DFT results

monoclinic HfO2 (space group P21/c), Rh on Hf's site, charge +2, spin 3/2, about C1 symmetry, nucleus: O with 1 Rh at 2.13 Å and 3 Hf at 2.20 to 2.45 Å, 2.13 Å from the atom with the most spin / HSE06 (remark: a lower, rearranged state exists) / ¹⁷O isotropic hyperfine coupling constant -4.78 MHz / electron–nuclear dipolar coupling constant T for ¹⁷O (A∥ = A_iso + 2T) -2.28 MHz / ¹⁷O CQ -4.44 MHz / nuclear quadrupole coupling asymmetry η 0.32 / local spin population from Voronoi analysis 0.065 electrons / atomic s spin population ρs (PAW sphere) 0.002 electrons
HfZrO4 (HZO) (space group #7), Hf-site Cr (CrHf), polar orthorhombic phase, Hf and Zr in alternate (001) planes, charge +1, spin 1/2, about C1 symmetry, nucleus: O with 1 Cr at 1.86 Å and 2 Zr at 2.10 to 2.21 Å, 1.86 Å from the atom with the most spin / PBEsol on HSE06 geometries (remark: may be spin-contaminated) / ¹⁷O isotropic hyperfine coupling constant 0.92 MHz / electron–nuclear dipolar coupling constant T for ¹⁷O (A∥ = A_iso + 2T) -9.94 MHz / ¹⁷O CQ -4.13 MHz / local spin population from Voronoi analysis 0.048 electrons
monoclinic zirconia, O-site Cl next to O-site F (ClO–FO), charge -1, spin 1/2, on the O site with 3 Zr at a mean 2.09 Å and the O site with 3 Zr at a mean 2.09 Å, about C1 symmetry, nucleus: O with 4 Zr at 2.15 to 2.26 Å, 3.81 Å from the atom with the most spin / DD-PBE0 on HSE06 geometries (remark: this charge is never the stable one) / ¹⁷O isotropic hyperfine coupling constant -0.82 MHz / electron–nuclear dipolar coupling constant T for ¹⁷O (A∥ = A_iso + 2T) -3.49 MHz / ¹⁷O CQ -0.58 MHz / local spin population from Voronoi analysis 0.037 electrons
β-gallium oxide, Ga-site Li next to Ga-site Ti (LiGa–TiGa), charge +1, spin 1, on the Ga site with 4 O at a mean 1.84 Å and the Ga site with 6 O at a mean 2.00 Å, about C1 symmetry, nucleus: O with 2 Ga at 1.89 to 2.01 Å and 1 Li at 1.93 Å, with the most spin / DD-PBE0 on HSE06 geometries / ¹⁷O isotropic hyperfine coupling constant -31.0 MHz / electron–nuclear dipolar coupling constant T for ¹⁷O (A∥ = A_iso + 2T) -63.5 MHz / ¹⁷O CQ -12.5 MHz / local spin population from Voronoi analysis 0.831 electrons
theta-alumina, O-site F next to Al-site Mg (FO–MgAl), charge -1, spin 1/2, on the O site with 3 Al at a mean 1.83 Å and the Al site with 6 O at a mean 1.93 Å, about C1 symmetry, nucleus: O with 4 Al at 1.80 to 1.98 Å, 1.8 Å from the atom with the most spin / PBEsol on HSE06 geometries (remark: this charge is never the stable one) / ¹⁷O isotropic hyperfine coupling constant -77.6 MHz / electron–nuclear dipolar coupling constant T for ¹⁷O (A∥ = A_iso + 2T) -4.25 MHz / ¹⁷O CQ -0.60 MHz / local spin population from Voronoi analysis 0.041 electrons
alpha-quartz SiO2 (space group P3221), Ag on Si's site, charge +1, spin 1, about C1 symmetry, nucleus: O with 1 Si at 1.63 Å and 1 Ag at 1.89 Å, 3.15 Å from the atom with the most spin / r2SCAN on HSE06 geometries (remark: a lower, rearranged state exists; may be spin-contaminated; in a test radical the isotropic part was over 25% off the all-electron value) / ¹⁷O isotropic hyperfine coupling constant -5.38 MHz / electron–nuclear dipolar coupling constant T for ¹⁷O (A∥ = A_iso + 2T) -12.7 MHz
HfSiO4 (space group I41/amd), Al on Si's site next to N on O's site, charge +3, spin 1/2, about C1 symmetry, nucleus: O with 1 N at 1.16 Å and 2 Hf at 2.41 to 2.64 Å, 1.16 Å from the atom with the most spin / HSE06 / ¹⁷O isotropic hyperfine coupling constant -12.2 MHz / electron–nuclear dipolar coupling constant T for ¹⁷O (A∥ = A_iso + 2T) -45.9 MHz / ¹⁷O CQ 7.65 MHz / nuclear quadrupole coupling asymmetry η 0.03 / local spin population from Voronoi analysis 0.227 electrons / atomic s spin population ρs (PAW sphere) 0.002 electrons
wurtzite zinc oxide (space group #186), Zn-site vanadium, charge +1, spin 1, about C3v symmetry, nucleus: O with 1 V at 1.92 Å and 3 Zn at 2.02 Å, 1.92 Å from the atom with the most spin / PBEsol on HSE06 geometries / ¹⁷O isotropic hyperfine coupling constant 1.18 MHz / electron–nuclear dipolar coupling constant T for ¹⁷O (A∥ = A_iso + 2T) 2.09 MHz / ¹⁷O CQ -0.01 MHz / local spin population from Voronoi analysis 0.031 electrons
argutite (germanium dioxide), Ge-site As next to O-site N (AsGe–NO), charge +1, spin 1/2, about Cs symmetry, nucleus: O with 1 As at 1.85 Å and 2 Ge at 1.94 Å, 2.43 Å from the atom with the most spin / DD-PBE0 on HSE06 geometries / ¹⁷O isotropic hyperfine coupling constant 4.97 MHz / electron–nuclear dipolar coupling constant T for ¹⁷O (A∥ = A_iso + 2T) -1.50 MHz / ¹⁷O CQ 8.49 MHz / local spin population from Voronoi analysis 0.000 electrons
rutile TiO2 (space group P42/mnm), Ru on Ti's site, charge +1, spin 3/2, about D2h symmetry, nucleus: O with 3 Ti at 1.95 to 1.96 Å, 4.09 Å from the atom with the most spin, mean of 8 alike / PBEsol on HSE06 geometries / ¹⁷O isotropic hyperfine coupling constant -0.13 MHz / electron–nuclear dipolar coupling constant T for ¹⁷O (A∥ = A_iso + 2T) -0.28 MHz / ¹⁷O CQ 0.97 MHz / local spin population from Voronoi analysis 0.004 electrons
cubic MgO (magnesium oxide) (space group #225), Mg-site Al next to Mg-site Ti (AlMg–TiMg), charge 0, spin 3/2, about C2v symmetry, nucleus: O with 5 Mg at 2.00 to 2.10 Å and 1 Ti at 2.23 Å, 2.23 Å from the atom with the most spin, mean of 2 alike, the lower in isotropic coupling's size of 2 such / PBEsol on HSE06 geometries (remark: not a gapped ground state in this method) / ¹⁷O isotropic hyperfine coupling constant -5.45 MHz / electron–nuclear dipolar coupling constant T for ¹⁷O (A∥ = A_iso + 2T) 1.22 MHz / ¹⁷O CQ -0.05 MHz / local spin population from Voronoi analysis 0.065 electrons
cubic yttrium oxide (space group #206), Y-site Ca next to H at an interstitial site (Ca_Y–H_i), charge -1, spin 1/2, on the Y site with 6 O at a mean 2.28 Å, about C1 symmetry, nucleus: O with 4 Y at 2.24 to 2.34 Å and 1 H at 2.54 Å, 2.54 Å from the atom with the most spin, mean of 2 alike / r2SCAN on HSE06 geometries (remark: this charge is never the stable one; in a test radical the isotropic part was over 25% off the all-electron value) / ¹⁷O isotropic hyperfine coupling constant -13.1 MHz / electron–nuclear dipolar coupling constant T for ¹⁷O (A∥ = A_iso + 2T) -7.25 MHz
zircon (ZrSiO4), Zr-site La (LaZr), charge 0, spin 1/2, about C1 symmetry, nucleus: O with 1 Si at 1.65 Å and 1 Zr at 2.11 Å, with the most spin / r2SCAN on HSE06 geometries (remark: the defect's images may have set the spin's place; in a test radical the isotropic part was over 25% off the all-electron value) / ¹⁷O isotropic hyperfine coupling constant -77.9 MHz / electron–nuclear dipolar coupling constant T for ¹⁷O (A∥ = A_iso + 2T) -80.3 MHz